1. Pt in Fm-3m, +4.5% uniaxial strain along [110], other dimensions held: DFT-r2SCAN electron-phonon coupling parameter 0.904, mean free path of electrons at 300 K 4.061 nm [experiment: unstrained Pt (Fm-3m): electron–phonon coupling constant 0.6 (empirical, from tunnelling, Tc and specific heat)]